Computed values

Task: estimate the r2SCAN+rVV10 result for a C atom (in C2H6Ga; bonded to 3 H and Ga; one of 2 alike) of the adsorbed product of the step O-H* + GaMe3 → O-GaMe2* + CH4 on hydroxylated m-ZrO2(-111) at a bridging OH coverage of 4.5 nm⁻² (θ = 0.75 nm⁻²) (remark: the product may have lower forms).
Answer: shortest C-H bond distance 1.09 Å, longest C–H bond length 1.10 Å, bond length d(C-Ga) 1.97 Å and height above the topmost non-hydrogen atom of the adsorbate-free surface 1.6 Å

Task: estimate the r2SCAN+rVV10 result for a C atom (in C4H12NSi; bonded to 3 H and N; one of 2 alike) of reacted SiMe3(NMe2) (split into C4H12NSi (on Ta), CH2 (on Ta) and H (on Ta)) on bare θ-TaN(0001), ending in Ta (θ = 1.12 nm⁻²) (remark: the surface is metastable, as it has a lower form; other products may be lower).
Answer: shortest C-H bond distance 1.09 Å, longest C–H bond length 1.10 Å, bond length d(C-N) 1.48 Å and height above the topmost non-hydrogen atom of the adsorbate-free surface 3.3 Å

Q: What does r2SCAN+rVV10 give for a C atom (bonded to 3 H and N; one of 8 alike) of intact adsorbed Hf(NMe2)4 on amorphous Si3N4 with 4.3 F and 4.3 NH per nm² (coverage 0.86 per nm²) (remark: one small patch, and a learned potential made the glass; the surface is metastable, as it has a lower form)?
A: The shortest C-H bond distance is 1.09 Å, the longest C–H bond length is 1.10 Å, the bond length d(C-N) is 1.45 Å and the height above the topmost non-hydrogen atom of the adsorbate-free surface is 2.3 Å.

Q: What does r2SCAN+rVV10 give for a C atom (bonded to 3 H and C; C-C 1.52 Å) of intact adsorbed AlEt3 on bare W(110) slab (θ = 0.88 nm⁻²) (remark: at best metastable, as a reacted form is lower)?
A: The shortest C-H bond distance is 1.09 Å, the longest C–H bond length is 1.12 Å and the height above the topmost non-hydrogen atom of the adsorbate-free surface is 2.9 Å.